First-principles data

We ran DFT (PBE) on a neutral Al-on-Zn antisite in AlZn [R3̄m, No. 166] (zinc-rich, 50 atoms/cell) and found that its E_form is 0.0 eV.